First-principles data

| Compound | Symmetry | Case | Functional | Remark | Theoretical G0W0 direct quasiparticle gap [eV] |
|---|---|---|---|---|---|
| KIn<sub>4</sub>(PF<sub>6</sub>)<sub>4</sub>I | I4, no. 79 | gap: G0W0 | G₀W₀@r2SCAN | - | 6.71 |
| calcite-type AlBO<sub>3</sub> | - | gap: G0W0 | G₀W₀@r2SCAN | - | 9.58 |
| PdRe<sub>2</sub>O<sub>8</sub> | C2/c, no. 15 | - | derived from G₀W₀@r2SCAN | - | 3.28 |
| Sn(C<sub>2</sub>H<sub>6</sub>)(HF)<sub>2</sub>F<sub>2</sub>·2H<sub>2</sub>O | P1, no. 1 | gap: G0W0 | G₀W₀@r2SCAN | - | 8.35 |
| CaO<sub>2</sub> | I4<sub>1</sub>/acd, no. 142 | gap: G0W0 | G₀W₀@r2SCAN | - | 6.47 |
| SrO<sub>2</sub> | Pa-3, no. 205 | gap: G0W0 | G₀W₀@r2SCAN | - | 6.51 |
| SrI<sub>2</sub>·6H<sub>2</sub>O | P321, no. 150 | gap: G0W0 | G₀W₀@r2SCAN | - | 6.06 |
| Rb<sub>3</sub>NaEr<sub>2</sub>(IO<sub>3</sub>)F<sub>9</sub> | R3m, no. 160 | gap: G0W0 | G₀W₀@r2SCAN | 4f levels left out | 8.45 |
| Ba2HfNbO5N | P4mm | gap: G0W0 | G₀W₀@r2SCAN | - | 3.26 |
| ZnTaO<sub>3</sub> | P-1, no. 2 | - | G₀W₀@r2SCAN | - | 3.33 |
| BaMg2WN4 | I-42m | - | G₀W₀@r2SCAN | - | 4.02 |
| Ba<sub>4</sub>BiSb<sub>3</sub>O<sub>12</sub> | R-3, no. 148 | - | G₀W₀@r2SCAN | may be a smaller cell's indirect gap | 2.41 |
| KNb<sub>3</sub>O<sub>8</sub> | Cmcm, no. 63 | gap: G0W0 | G₀W₀@r2SCAN | - | 4.79 |
| SbB<sub>3</sub>O<sub>6</sub> | C2, no. 5 | gap: G0W0 | G₀W₀@r2SCAN | - | 7.13 |
| Ba2HfTiO6 | P4/mmm | gap: G0W0 | G₀W₀@r2SCAN | - | 3.81 |
| GaAl(H<sub>2</sub>S)BrCl<sub>5</sub>·H<sub>2</sub>O | P2<sub>1</sub>, no. 4 | - | G₀W₀@r2SCAN | - | 7.25 |
| Ba<sub>3</sub>WN<sub>4</sub> | I-43m, no. 217 | - | G₀W₀@r2SCAN | - | 3.00 |
| BaTiF<sub>6</sub> | R-3m, no. 166 | gap: G0W0 | G₀W₀@r2SCAN | - | 8.81 |
| Ca<sub>2</sub>Ge<sub>3</sub>Cl<sub>2</sub>F<sub>12</sub> | P1, no. 1 | gap: G0W0 | G₀W₀@r2SCAN | - | 7.76 |
| (BF<sub>3</sub>)(SeOF<sub>2</sub>)(CF<sub>4</sub>)<sub>2</sub> | P1, no. 1 | gap: G0W0 | G₀W₀@r2SCAN | - | 9.88 |
| GaAlH4S2BrCl5 | P1 | gap: G0W0 | G₀W₀@r2SCAN | - | 7.00 |
| AlH<sub>2</sub>SI<sub>3</sub> | P2<sub>1</sub>, no. 4 | gap: G0W0 | G₀W₀@r2SCAN | - | 5.81 |
| Cs<sub>2</sub>Na<sub>3</sub>InO<sub>4</sub> | P2<sub>1</sub>/c, no. 14 | - | G₀W₀@r2SCAN | - | 4.50 |
| Rb<sub>7</sub>GaP<sub>8</sub>O<sub>24</sub> | P1, no. 1 | gap: G0W0 | G₀W₀@r2SCAN | may be a smaller cell's indirect gap | 7.81 |
| orthorhombic perovskite TlCaCl<sub>3</sub> | Pnma, no. 62 | gap: G0W0 | G₀W₀@r2SCAN | - | 6.11 |
| BaTeF<sub>6</sub> | P2<sub>1</sub>/c, no. 14 | - | G₀W₀@r2SCAN | - | 8.46 |
| ZrMo<sub>2</sub>O<sub>8</sub> | C2/m, no. 12 | - | derived from G₀W₀@r2SCAN | - | 4.98 |
| Na<sub>3</sub>TlF<sub>6</sub> | R3, no. 146 | gap: G0W0 | G₀W₀@r2SCAN | - | 7.53 |
| K<sub>11</sub>In(PO<sub>4</sub>)<sub>4</sub> | P1, no. 1 | - | G₀W₀@r2SCAN | - | 6.78 |
| Na<sub>4</sub>SnP<sub>6</sub>O<sub>18</sub> | P1, no. 1 | gap: G0W0 | G₀W₀@r2SCAN | - | 7.40 |
| Mg<sub>2</sub>Al<sub>3</sub>O<sub>6</sub> | I-43m, no. 217 | gap: G0W0 | G₀W₀@r2SCAN | - | 4.00 |
| Na3Au2InO4 | I222 | gap: G0W0 | G₀W₀@r2SCAN | - | 2.98 |